{"formula": "InGaZnO4", "sg": "No. 10", "case": "magnesium–nitrogen defect pair (Mg_Zn–N_O), cation-ordered structure, O site coordinated by 2 Ga + 2 Zn, average distance 1.99 Å, total magnetic moment 1 μB for q = +2 and 0 μB for q = +1, metastable configuration for q = +1", "xc": "HSE06", "remark": "one charge is never the lowest (negative U); the pair isn't bound at some charges; such barriers missed their lab check, and real ones can be far lower", "classical barrier to electron trapping by the defect in charge state +2, from configuration-coordinate curves [eV]": 0.01, "non-radiative electron-capture barrier by Marcus theory, starting from charge state +2 [eV]": 0.01, "classical activation energy for hole capture at charge +1, from the CC diagram [eV]": 0.01, "Marcus barrier height for hole trapping at the defect with charge +1 [eV]": 0.01}
{"formula": "Janus monolayer PbGeS2 of SnS type with Ge–S in the top sublayer and Pb–S in the bottom sublayer", "case": "optimized from a polar starting geometry", "xc": "r2SCAN", "remark": "not checked against measurements", "valence band edge Ev relative to the vacuum above the top surface [eV]": -5.550, "E_CBM w.r.t. the vacuum above the top surface [eV]": -3.955}